Within ωB97X-D3(BJ), gaseous TaCl4(acac)⁺ (doublet, cation of: (acetylacetonato)tetrachlorotantalum) is found to have a highest Cl Hirshfeld spin population of 0.01 and a Hirshfeld spin population on the acetylacetonato ligand of 0.97.
gaseous LaCl3(SMe2)⁺ (doublet, cation of: trichloro(dimethyl sulfide)lanthanum) was studied in ωB97X-D3(BJ), where its highest Cl Hirshfeld spin population equals 0.26 and its Hirshfeld spin population on the dimethyl sulfide ligand equals 0.73.
gaseous CH2(SiCl3)2⁻ (doublet, anion of: bis(trichlorosilyl)methane) was studied in ωB97X-D3(BJ), where its highest Cl Hirshfeld spin population equals 0.18, its minimum stockholder (Hirshfeld) spin population at an individual Si atom equals 0.01, its highest Si Hirshfeld spin population equals 0.54 and its integrated spin density on the CH2 fragment (Hirshfeld partitioning) equals 0.03.
Within ωB97X-D3(BJ), gaseous TaCl4Br⁺ (doublet, cation of: bromotetrachlorotantalum) is found to have a highest Cl Hirshfeld spin population of 0.32 and a Hirshfeld spin density on Br of 0.67.
gaseous GeCl3(NHMe)⁻ (doublet, anion of: trichloro(methylamino)germane) was studied in ωB97X-D3(BJ), where its highest Cl Hirshfeld spin population equals 0.21 and its Hirshfeld spin population on the methylamido ligand equals 0.04.
Within ωB97X-D3(BJ), gaseous TaCl4(O2CH)⁻ (doublet, anion of: tetrachloro(formato)tantalum) is found to have a highest Cl Hirshfeld spin population of 0.06 and a Hirshfeld spin population on the formato ligand of 0.06.
Within ωB97X-D3(BJ), gaseous SiCl4(PMe3)⁻ (doublet, anion of: tetrachloro(trimethylphosphine)silicon) is found to have a highest Cl Hirshfeld spin population of 0.13 and a net spin population on the trimethylphosphane ligand from Hirshfeld partitioning of 0.17.
gaseous WCl5(NCO)⁻ (doublet, anion of: pentachloro(isocyanato)tungsten) was studied in ωB97X-D3(BJ), where its highest Cl Hirshfeld spin population equals 0.06 and its Hirshfeld spin population on the isocyanato ligand equals -0.01.